Computed values

- O-atom transfer RuO<sub>4</sub>(g) + CO(g) → RuO<sub>3</sub>(g) + CO<sub>2</sub>(g): ωB97M-V//ωB97X-D3(BJ) (remark: this method missed its lab check on transition metals' reaction enthalpies) ΔH<sub>rxn</sub> at 298 K -214.2 kJ/mol, Gibbs free energy of the products relative to the reactants at 100 °C and 1 bar -220.0 kJ/mol, Gibbs free energy of the products relative to the reactants at 200 °C and 1 bar -221.4 kJ/mol, Gibbs free energy of the products relative to the reactants at 300 °C and 1 bar -222.6 kJ/mol, Gibbs free energy of the products relative to the reactants at 400 °C and 1 bar -223.8 kJ/mol
- In-substituted RuAl(100) (Al-terminated, one Al → In, site depth 5.8 Å): rev-vdW-DF2 (remark: this method missed its lab check on pure metals) substitution energy E<sub>sub</sub> with InH<sub>3</sub> gas minus 3/2 H<sub>2</sub> as the In reservoir and solid Al as the Al reservoir -0.02 eV
- gas-phase dissociative electron attachment e⁻ + Al(allyl)2 → Al(allyl) + allyl⁻: B2GP-PLYP-D3(BJ)//ωB97X-D3(BJ) (remark: not checked against measurements) 0 K thermochemical threshold energy 0.70 eV
- aqueous conversion of [MoO3(C2H4NO2)]⁻ (trigonal bipyramidal, singlet, ligand bound by 1 O on N and 1 carbonyl O, protonated at amide N) to [MoO3(C2H4NO2)(H2O)]⁻ (octahedral, singlet, ligand bound by 1 O on N and 1 carbonyl O, protonated at amide N), balanced by liquid water; ligand, in any protonation state: acetohydroxamate: ωB97M-V/SMD//B3LYP-D4 with 12 explicit outer waters and a learned potential's vibrations (remark: not checked against measurements; unsure by about 10 kJ/mol) standard ΔG at 25 °C 9.0 kJ/mol
- bare TiN(100) surface, reaction C4H12NSi* + H2O → C4H13NOSi + H* at a full inhibitor layer of bis(dimethylamino)dimethylsilane (bound by SiMe2(NMe2)2 → SiC4H12N* + C2H6N*; 1.1 per nm²), cell footprint 1.78 nm²: optB88-vdW//r2SCAN+rVV10 (remark: r2SCAN+rVV10 missed its lab check on layers' densities and losses; from a constrained structure, not a true saddle; its electronic state is in doubt) transition-state energy relative to the separated reactants 1.73 eV
- the gas-phase dissociative electron attachment e⁻ + BOI → BO + I⁻: CCSD(T)//ωB97X-D3(BJ) (remark: not checked against measurements) 0 K thermochemical threshold energy 0.58 eV
- (001) face of bare monoclinic HfO<sub>2</sub>, ordered monolayer of the carboxylic acid C5H10O2 (R-COOH → RCOO* + H*, R = butyl, H* on a surface anion): r2SCAN+rVV10 on rev-vdW-DF2 geometries (remark: this kind of calculation missed its lab check; at one density or more, includes a rearrangement of the surface) packing density with the lower energy per molecule (2.53 vs. 3.79) 2.53 molecules/nm²
- gaseous GeHEt, name: ethylhydridogermanium: binary-encounter-Bethe (BEB) theory on Hartree-Fock orbitals with an ωB97M-V threshold (remark: not checked against measurements) peak electron-impact TICS 10.0 Å², electron kinetic energy at the ionisation cross-section peak (E<sub>peak</sub>) 63 eV